{"compound": "zinc-blende GaP", "space_group": "F-43m", "system": "Pb on Ga's site", "method": "DD-RSH-CAM", "remark": "this method missed its lab check", "highest stable charge q [e]": 1, "lowest stable net charge [e]": -1}
{"compound": "amorphous Hf2Si2O5N2 network", "system": "reaction Si-O + NH3 → Si-NH2 + H-O of one molecule with one Si-O bond, single reactive Si–O bond (1.61 Å, chosen for low TS energy), attacked Si coordinated to 3 O and 1 N, leaving O coordinated to 1 Si and 1 Hf, making 166° with the bond", "method": "r2SCAN on r2SCAN+rVV10 geometries", "remark": "barely checked against measurements; a learned potential made the glass; other bonds change too; probably about 0.2 eV too low, to judge by coupled cluster on molecules; the search is unsure in glasses with a metal; the highest of 2 saddles; includes the molecule's move from another atom, where it may react more easily; the attacked bond doesn't fully break; a higher saddle may lie on the way", "activation energy E_a from the lowest-energy pre-reaction state at the bond [eV]": 1.25}
{"compound": "c-silicon", "system": "Se–Ni defect pair (Se_Si–Ni_i), charge-state-specific ground-state geometry", "method": "DFT-HSE06", "hydrostatic strain-induced shift in formation energy for charge state q = 0 at ΔV/V = -1.5% [meV]": 63, "hydrostatic strain-induced shift in formation energy for charge state q = 0 at ΔV/V = +1.5% [meV]": -65, "change in defect formation energy at +2% biaxial strain in the (001) plane, most favorable orientation, charge state 0 [meV]": -216, "strain-induced shift in formation energy for the lowest-energy defect orientation, uniaxial stress along [110], -1% strain, q = 0 [meV]": -10, "strain-induced shift in formation energy for the lowest-energy defect orientation, uniaxial stress along [110], +1% strain, q = 0 [meV]": -64}
{"compound": "monoclinic hafnia", "system": "N–Y defect pair (N_O–Y_Hf), charge -1, spin 1/2, on the O site with 4 Hf at a mean 2.20 Å, about C1 symmetry, nucleus: Hf with 6 O at 2.06 to 2.24 Å and 1 N at 2.22 Å, 2.22 Å from the atom with the most spin", "method": "DFT-HSE06", "remark": "this charge is never the stable one", "Voronoi spin population of the atom [electrons]": -0.007, "s contribution to the site's PAW-sphere spin magnetisation [electrons]": -0.001, "local p-channel spin population (PAW-sphere projection) [electrons]": -0.001, "atomic d spin population ρ_d (PAW sphere) [electrons]": -0.008}